## CsCl-type YAu
r2SCAN results
net moment: 0.0 μB per atom

## CsWCl6 (C2/c)
PBE results
net moment: 0.1 μB per atom

## ZnBe3O4 (Pmn21)
HSE06 results
net moment: 0.0 μB per atom

## SrInSn (P63/mmc)
r2SCAN results
net moment: 0.0 μB per atom

## K2CdZnP2 (Ibam)
r2SCAN+rVV10 results
net moment: 0.0 μB per atom

## CoS (Cccm)
r2SCAN results
net moment: 0.0 μB per atom

## Na4Ni2O5 (C2)
r2SCAN results
net moment: 0.0 μB per atom

## CuFe2TiS4 (P-42c)
r2SCAN results
net moment: 0.0 μB per atom

## PbCuF8 (C2/m)
r2SCAN results
net moment: 0.0 μB per atom

## Li3ScO3 (Pm-3m)
r2SCAN results
net moment: 0.0 μB per atom

## NiCoF6 (R-3)
HSE06 results
net moment: 0.4 μB per atom

## Cs2CrS3 (C2/m)
r2SCAN results
net moment: 0.0 μB per atom

## C14 Laves phase Li2Ca (P63/mmc)
r2SCAN results
net moment: 0.0 μB per atom

## Ca5Mn2AgBi5 (C2)
r2SCAN+rVV10 results
net moment: 0.0 μB per atom

## HgPt(CN)2 (I4/mmm)
r2SCAN+rVV10 results
net moment: 0.0 μB per atom

## SrAu2In (Cmcm)
PBE results
net moment: 0.0 μB per atom